AuGaZr$_4$ [P4/mcc] / PET-OMat-S (machine-learned potential) / elastic constant C44: 41.60 GPa / Poisson's ratio (Hill average): 0.407 / longitudinal speed of sound in a polycrystal: 3.949 km/s / transverse speed of sound in a polycrystal: 1.561 km/s / elastic Debye temperature: 191.2 K
AlPt$_6$Zn$_8$ [R$\bar{3}$] / PET-OMAD-S (machine-learned potential) / volume: 16 Å³/atom
SnSeO5 [C2/c] / B3PW91 / onset of strong absorption (10 per μm): 5.499 eV / reflectance at 589 nm: 7.865 % / refractive index at 589 nm: 1.780 / extinction coefficient at 589 nm: 0.000 / refractive index at 193 nm: 2.008 / extinction coefficient at 193 nm: 0.433
Ge$_4$La$_3$Pt$_2$ [C2/m] / r2SCAN / volume: 23 Å³/atom
Cs$_2$InO$_4$Sc [P2/m] / r2SCAN / volume: 17 Å³/atom
La$_2$O$_6$ScY [P2$_1$/c], (010) slab, film 8.9 angstroms in thickness / HSE06 / calculated smallest direct gap: 4.560 eV
As$_4$Ga$_5$In$_3$P$_4$ [Cm] / B3LYP / calculated band gap: 1.5 eV
NaPZn [P6$_3$/mmc], gallium-on-zinc substitution (Ga$_{\mathrm{Zn}}$), substitution level 1/8 / SevenNet-0 (machine-learned potential) / substitution energy: 0.2 eV
AgS$_2$SeTa [Cmcm] / r2SCAN / volume: 20 Å³/atom
Au$_3$Hf$_2$Rh [P4mm], neutral rhodium-on-gold antisite defect (Rh$_{\mathrm{Au}}$) (next to 5 Au and 5 Hf), 24-atom simulation cell / LDA / density of states within about 0.4 eV of the Fermi level: 0.383 states/eV per atom
O$_4$SiSr$_2$ [P2$_1$/m], (100) slab, film 10.4 angstroms in thickness / HISS / electron affinity: 1.7 eV
BaPdSr$_2$ [Cmcm], (001) slab, film 15.5 angstroms in thickness / r²SCAN+SOC / work function: 2.5 eV
Rb2PtH6 [Fm-3m], (110) surface, 6.0 Å film / PBEsol / ionization energy: 5.4 eV
IrMgSc$_2$ [Fm$\bar{3}$m], (110) slab, film 4.7 angstroms in thickness / BLYP / density of states within about 0.2 eV of the Fermi level: 1.365 states/eV per atom
Ga$_7$P$_2$Sb$_5$ [Cm], zinc-on-gallium substitution (Zn$_{\mathrm{Ga}}$) (site 1 of 7), substitution level 1/21 / r²SCAN+D3(BJ) / substitution energy: 0.5 eV
As$_4$Cd$_2$Ge [Pnma], antimony-on-germanium substitution (Sb$_{\mathrm{Ge}}$), substitution level 1/4 / r2SCAN (remark: doubtful) / substitution energy: 0.9 eV
PdZnF6 [R-3], (11-20) surface, 12.5 Å film / PET-OMat-S+D3(BJ) (machine-learned potential) / surface energy: 0.8 J/m2
Li2TeI6 [R-3] / rVV10 / lowest optical phonon at the zone centre (negative if imaginary): 47.41 cm⁻¹
SrCaZnN2 [I4mm] / PBEsol / elastic constant C44: 24.43 GPa / Poisson's ratio (Hill average): 0.278 / longitudinal speed of sound in a polycrystal: 5.565 km/s / transverse speed of sound in a polycrystal: 3.085 km/s / elastic Debye temperature: 396.5 K
AuCaLaPd [F$\bar{4}$3m], (110) slab, film 7.6 angstroms in thickness / PBEsol / work function: 3.0 eV
Fe$_5$Sn [P$\bar{3}$m1], neutral tin-on-iron antisite defect (Sn$_{\mathrm{Fe}}$) (next to 12 Fe and 2 Sn), supercell size: 36 atoms, chemical potential limit: Sn-rich / r2SCAN (remark: doubtful: it includes the strain energy of another functional's geometry) / formation energy: 2.1 eV
AuLaPdSn$_2$ [P4/nmm], (100) slab, film 9.2 angstroms in thickness / r²SCAN+SOC (remark: doubtful: it includes the strain energy of another functional's geometry) / surface energy: 1.0 J/m2
KB2TaO6 [Pmn21], P substituting for O (site 2 of 4), 1 in 24 / HSE06 (remark: doubtful) / calculated widest gap near the Fermi level: 1.753 eV
MgPd$_3$Sc$_2$ [P$\bar{3}$m1], (10$\bar{1}$0) slab, film 7.9 angstroms in thickness / WC / density of states within about 0.2 eV of the Fermi level: 0.714 states/eV per atom
Mg$_4$MnPd$_5$ [P4/mmm], (110) slab, film 4.3 angstroms in thickness / r²SCAN+rVV10 (remark: not the ground state) / surface energy: 1.5 J/m2
Ge$_2$Si [P2/m] / GLLB-SC / calculated band gap: 0.8 eV
CuGaMn [P$\bar{6}$m2] / HSE06 / net magnetic moment: 1.3 μB/atom
AsCl$_6$K$_2$Tl [R3], strontium-on-potassium substitution (Sr$_{\mathrm{K}}$) (site 1 of 2), substitution level 1/6 / r2SCAN / mean distance from the doped site to its 6 nearest neighbours: 2.918 Å / change in volume per atom: 0.121 %
Al$_8$CaCu$_4$ [I4/mmm] / r2SCAN / lattice constant a: 8.772 Å / lattice constant c: 5.100 Å / density: 4.317 g/cm³ / mean distance to the nearest neighbour: 2.622 Å / mean distance from Cu to its 10 nearest neighbours: 2.602 Å
MnTi$_4$Zr [C2/m] / PBEsol / volume: 16 Å³/atom
TaTi2O6 [P42/mnm], (001) surface, 8.9 Å film / r²SCAN+D3(BJ)-ATM / ionization energy: 3.9 eV
AlNi$_4$ [I4/m], (001) slab, film 3.5 angstroms in thickness / LDA (remark: doubtful: it includes the strain energy of another functional's geometry) / surface energy: 2.8 J/m2